r²SCAN predicts that CaLa₃Zn₄ [P4/mmm] has an electrons per atom (filled shells, La 5d) of 2.8, a band centre from the Fermi level (filled shells, La 5d) of -1.62 eV, an electrons per atom (filled shells, La 4f) of 0.2, a band centre from the Fermi level (filled shells, La 4f) of -0.91 eV, an electrons per atom (filled shells, Zn 3d) of 10 and a band centre from the Fermi level (filled shells, Zn 3d) of -7.22 eV.

r²SCAN predicts that Dy₂SiO₄Se [Pbcm] has an electrons per atom (filled shells, Dy 5d) of 1.3, a band centre from the valence band top (filled shells, Dy 5d) of -4.73 eV, an electrons per atom (filled shells, Si 3p) of 0.9, a band centre from the valence band top (filled shells, Si 3p) of -6.93 eV, an electrons per atom (filled shells, O 2p) of 5.0 and a band centre from the valence band top (filled shells, O 2p) of -5.34 eV.